{"formula": "Ti2CoZn2", "sg": "I4/mmm", "xc": "r2SCAN", "spectral reflectance R(λ) at 450 nm [%]": 51, "spectral reflectance R(λ) at 550 nm [%]": 53, "spectral reflectance R(λ) at 633 nm [%]": 54, "spectral reflectance R(λ) at 650 nm [%]": 54}
{"formula": "BaZr(BO3)2", "sg": "R-3", "xc": "r2SCAN", "15 component of the elastic stiffness tensor in Voigt notation [GPa]": -12.4}